Calculated properties

At the r2SCAN+rVV10 with HSE06 band edges level, orthorhombic GeSe (100) on an orthorhombic InPO4 (001) substrate shows a VBO (GeSe − InPO4) of 2.75 eV and a CBO (GeSe − InPO4) of -0.450 eV.